Calculations on m-HfO2 with DFT (PBEsol) yield a hole mass (harmonic mean over directions) of 2.381 m_e.
With DFT (PBE), we obtain for AuGe2SbTe5 (space group P3m1) (biaxially strained by -1% in the (0001) plane) a strain normal to the (0001) plane of 1.400 %.